Simulation summary

Formula  System  Theory  Remark  Saddle-point energy relative to the isolated reactants [eV]  ETS − EIS, with the adsorbed state as initial state (IS) [eV]
amorphous SiO2 surface with an OH density of 4.1 nm⁻²  reaction O-[C4H12NSi]* + Ru(EtCp)2 → O-Ru(EtCp)* + [C4H12NSi]EtCp (Ru(EtCp)2 = bis(ethylcyclopentadienyl)ruthenium) at a full inhibitor layer of bis(dimethylamino)dimethylsilane (bound by SiMe2(NMe2)2 + H* → SiC4H12N* + C2H7N; 2.1 per nm²), less one molecule per cell,, A = 1.45 nm² per cell  ωB97M-V//r2SCAN+rVV10  not checked against measurements; a higher saddle may lie on the way; an unconfirmed saddle; one patch of a glass that a learned potential made; the reference layer relaxed to a lower form; the slab has a lower form  3.02  4.14